We ran r2SCAN on RhAl(110)/α-quartz SiO2(0001) CSL heterointerface (O-terminated SiO2) with interstitial C (area per solute 1.25 nm², supercell with 10:6 surface cells, rotation angle 0°, in-plane strains in SiO2 of 0.9% and -1.1%) (remark: not checked against measurements; an idealized interface, with no sites tried inside the SiO2; the partner has distorted; the conductor would break within itself first; the fracture surfaces are metastable; the bare oxygen-rich face may have a lower form) and found that its free-surface segregation energy from an interstitial site in bulk RhAl (negative if bound) (solute on the RhAl fracture surface) is -3.82 eV.